We ran HSE06 on interstitial oxygen near the interface between amorphous Al2O3 and the underlying amorphous InGaZnO4 (5.3 Å into the amorphous InGaZnO4 from interface 2, bonded to 1 Ga + 1 O + 1 Zn at charge +2, bonded to 1 Ga + 2 In at charge -2) (remark: one site in one model; this method missed its lab check) and found that its (+1/0) charge transition level above the a-InGaZnO4 VBM is 1.42 eV, its E_C − E_t (+1/0, a-InGaZnO4) is 1.20 eV, its (+1/0) charge transition level above the a-Al2O3 VBM is 1.34 eV and its E_C − E_t (+1/0, a-Al2O3) is 4.10 eV.
We ran HISS on near-interfacial V_O defect with one N atom added, a-SiO2 on a-InGaZnO4 (1.2 Å into the amorphous InGaZnO4 from interface 2) (remark: one site in one model; includes a wider rearrangement of the stack; the same calculation in HSE06 missed its lab check) and found that its (+2/0) charge transition level above the a-InGaZnO4 VBM is 1.81 eV.